We ran r²SCAN on TlPbZrNbO6 [R3m] and found that its modulus of rigidity is 51 GPa and its E-modulus is 135 GPa. We ran r²SCAN on Nb8Re2O7 [P4/mmm] and found that its modulus of rigidity is 137 GPa and its E-modulus is 351 GPa. When La8BiSe7 [Fm-3m] is calculated with r²SCAN, the modulus of rigidity is 35 GPa and the E-modulus is 91 GPa. We ran r²SCAN on scandium tantalate (ScTaO4) [P-421m] and found that its modulus of rigidity is 106 GPa and its E-modulus is 272 GPa. When ZrAl3C3 [P63/mmc] is calculated with r²SCAN, the modulus of rigidity is 154 GPa and the E-modulus is 365 GPa. We ran r²SCAN on Ac2Ge2O7 [P-1] and found that its modulus of rigidity is 34 GPa and its E-modulus is 92 GPa. We ran r2SCAN+rVV10 on NiZrS2 [P3m1] and found that its modulus of rigidity is 60 GPa and its E-modulus is 155 GPa. When Li2BaBiF6 [Fm-3m] is calculated with r²SCAN, the modulus of rigidity is 39 GPa and the E-modulus is 101 GPa. We ran PBEsol on Sc10MoN11 [C2/m] and found that its modulus of rigidity is 173 GPa and its E-modulus is 415 GPa. We ran r²SCAN on Hf2TaAl [Cmcm] and found that its modulus of rigidity is 51 GPa and its E-modulus is 136 GPa. We ran r²SCAN on beryllium diphosphide (BeP2) [C2/c] and found that its modulus of rigidity is 78 GPa and its E-modulus is 183 GPa. We ran r²SCAN on RaB6 [Pm-3m] and found that its modulus of rigidity is 141 GPa and its E-modulus is 320 GPa. We ran r2SCAN+U on Cu13Mg6Co3RhSb3O26 [C2] and found that its modulus of rigidity is 58 GPa and its E-modulus is 155 GPa. When VWTc2 [Fm-3m] is calculated with r²SCAN, the modulus of rigidity is 138 GPa and the E-modulus is 357 GPa. When Ru3OsSi4 [Im-3m] is calculated with PBEsol, the modulus of rigidity is 123 GPa and the E-modulus is 323 GPa. When InAlN2 [I-42d] is calculated with r²SCAN, the modulus of rigidity is 89 GPa and the E-modulus is 228 GPa.